Calculated properties

r²SCAN + Landauer transport run on Σ13 (431)[-111] symmetric tilt grain boundary in bcc V (remark: this method missed its lab check; may be that of a magnetically ordered state, which other functionals don't give) finished: AR = 0.539 fΩ m², electron reflection coefficient R (mean) = 53.2 %, ballistic Landauer conductance per unit area = 0.9869 ×10¹⁵ S/m²
PBEsol + Landauer transport run on Σ35 (513)[11-2] symmetric tilt grain boundary in fcc Rh (remark: the same calculation in r2SCAN missed its lab check) finished: AR = 0.382 fΩ m², electron reflection coefficient R (mean) = 47.0 %, ballistic Landauer conductance per unit area = 1.232 ×10¹⁵ S/m²
r²SCAN + Landauer transport run on fcc Cu(111) leads across roughly 10 Å of liquid-quenched W5Si3, lowest-energy structure out of 3 small models, stacking bottom to top, close-packed rows parallel, leads twin-related to each other (remark: this method missed its lab check on sharp joins of pure metals; a learned potential made the glass) finished: AR = 2.49 fΩ m², electron reflection coefficient R (mean) = 73.5 %, ballistic Landauer conductance per unit area = 0.2954 ×10¹⁵ S/m²
PBEsol + Landauer transport run on Σ5 (310)[001] symmetric tilt grain boundary in rock-salt ZrN (remark: the same calculation in r2SCAN missed its lab check on pure metals' clean boundaries) finished: AR = 1.28 fΩ m², electron reflection coefficient R (mean) = 58.2 %, ballistic Landauer conductance per unit area = 0.4538 ×10¹⁵ S/m²
r²SCAN + Landauer transport run on asymmetric [110] tilt grain boundary in fcc Cu with misorientation angle 34.3° and boundary planes (-6 6 5)/(1 -1 -3) (remark: this method missed its lab check; may depend on the cell's size) finished: AR = 0.179 fΩ m², mean electron reflectance with the (-6 6 5) grain as the incident side = 15.8 %, mean electron reflectance with the (1 -1 -3) grain as the incident side = 17.7 %, ballistic Landauer conductance per unit area = 0.9354 ×10¹⁵ S/m²
LAK + Landauer transport run on the Σ11 (113)[1-10] symmetric tilt grain boundary in CsCl-type RuAl (remark: the same calculation in r2SCAN missed its lab check on pure metals' clean boundaries) finished: AR = 0.667 fΩ m², electron reflection coefficient R (mean) = 47.0 %, ballistic Landauer conductance per unit area = 0.7041 ×10¹⁵ S/m²
r²SCAN + Landauer transport run on Σ89 (994)[1-10] symmetric tilt grain boundary in bcc Mo (remark: this method missed its lab check) finished: AR = 0.805 fΩ m², electron reflection coefficient R (mean) = 49.0 %, ballistic Landauer conductance per unit area = 0.6085 ×10¹⁵ S/m²
PBEsol + spin-orbit coupling + Landauer transport run on Σ11 CSL symmetric tilt boundary in fcc Au (GB plane (332), rotation axis [1-10]) (remark: the same calculation in r2SCAN missed its lab check) finished: AR = 0.287 fΩ m², electron reflection coefficient R (mean) = 19.6 %, ballistic Landauer conductance per unit area = 0.6848 ×10¹⁵ S/m²